Sc2ZrInN (P4/mmm)
functional: DFT-r2SCAN
volume-normalised absorption cross-section of a small spherical particle in water over 400–700 nm: 12 μm²/μm³
volume-normalised absorption cross-section of a small spherical particle in water over 700–1350 nm: 4.2 μm²/μm³